Formula & Symmetry & System & Functional & Remark & Result \\
\hline
Mg2CdZnO4 & I-42m & +2.4% biaxial strain in the (001) plane & rev-vdW-DF2 & - & strain energy Es 3.305 meV atom⁻¹; average in-plane stress (tensile positive) 1.640 GPa \\
ScB4N5 & I-4m2 & - & SG4 & without LO-TO splitting & highest optical phonon frequency at Γ 1118 1/cm \\
HgK2SiS4 & I-42m & - & MS1 & - & computed E_gap 1.37 eV \\
Al3Pt5 & Cmmm & - & vdW-DF-cx & - & volume per atom 14.6 Å³ per atom \\
Cd4SnS5 & I4/mmm & - & rev-vdW-DF2 & - & D(E) averaged from about 0.2 eV below to about 0.2 eV above EF 0.106 states/eV per atom \\
Pb5Sn3Rh4 & P-43m & -1.2% uniaxial strain along [110] & r2SCAN & - & strain energy Es 0.297 meV atom⁻¹; longitudinal stress in uniaxial tension (+) or compression (−) -0.399 GPa \\
SnPbIn2Rb2 & P4mm & +5.4% shear strain between [001] and [110] & r2SCAN & - & strain energy Es 2.254 meV atom⁻¹; τ 0.379 GPa \\
ScZr2Al6 & P6/mmm & - & PBEsol & - & volume per atom 17.7 Å³ per atom \\
Cd5S3Se2 & R3m & - & r2SCAN & without LO-TO splitting & highest optical phonon frequency at Γ 291 1/cm \\
Ga2ZnMgBa & I-4m2 & +2% uniaxial strain along [110] & PBEsol & - & lowest q = 0 optical phonon frequency ν_opt (minus sign if imaginary) 80.46 1/cm \\
Ca2Zr3O8 & C2/m & - & mBEEF & - & ΔHf -3.63 eV/atom \\
NbMo2Pt & P4/mmm & - & r2SCAN & - & (ρλ)_ab 6.041 10⁻¹⁶ Ω m²; ρ0 × λ (∥ c) 5.613 10⁻¹⁶ Ω m² \\
YCaSb & P4/nmm & - & r2SCAN & - & ΔHf -0.98 eV/atom \\
Ca5SrTe6 & C2/m & - & PBEsol & - & compression modulus 40 GPa \\
Sr4As2HBr & R-3m & - & HSEsol & - & computed E_gap 2.09 eV \\
SrCaPt2Ga & C2 & - & MACE-MPA-0 (machine-learned potential) & - & volume per atom 22.9 Å³ per atom \\